Within HSE06 on r²SCAN+rVV10 geometries, polar orthorhombic (Pca21) HfO$_{2}$ with Al on 6.25% of the cation sites and compensating vacancies on 1.56% of the O sites (ε = +1% (biaxial), (001) film, Hf$_{30}$Al$_{2}$O$_{63}$ SQS supercell, uniform P reversal along the tetragonal-mediated path) (remark: the tetragonal structure is no minimum here, so the path may pass by others) is found to have a theoretical electronic band gap (at the transition state) of 5.35 eV.
an AbC BcA-stacked parallel PtSe$_{2}$-on-HfSe$_{2}$ heterobilayer (registry given bottom first, anions in caps, strained to a shared lattice constant a) was studied in HSE06 on r²SCAN+rVV10 geometries (remark: not checked against measurements), where its theoretical electronic band gap equals 1.15 eV.